Simulation summary

- In3AlN3P (P3m1): DFT-PBEsol (remark: doubtful) resistivity at 300 K 71.6 μΩ cm
- PtAg₂BaSi (I4mm): DFT-r2SCAN resistivity at 300 K 60.5 μΩ cm
- Ru₂WMg (P4/mmm): DFT-PBEsol resistivity at 300 K 14.4 μΩ cm
- ZnMgSr (P4/nmm): DFT-PBEsol resistivity at 300 K 16.5 μΩ cm